{"formula": "the head-to-tail 90° domain wall on (011) in polar orthorhombic (Pca21) HfO2", "case": "a twin that exchanges b and c, by the operation (a,c,b)", "xc": "r2SCAN+rVV10", "mean bond distance around Hf atoms in the domain interior [Å]": 2.143, "mean bond length d_av of Hf in the domain-wall layer [Å]": 2.146, "mean bond length of Hf at the moving wall's transition state [Å]": 2.152}